Simulation summary

## Hf4Zr2Sn3N4 in P3m1
DFT (r2SCAN) results
bulk modulus B: 161 GPa

## Ca2TaSbO7 in Imma
DFT (r2SCAN) results
bulk modulus B: 156 GPa